First-principles data

Q: What does DFT (PBE) give for AlIn₇P₆As₂ (space group Pm, No. 6)?
A: The mean atomic volume is 26.6 Å^3/atom.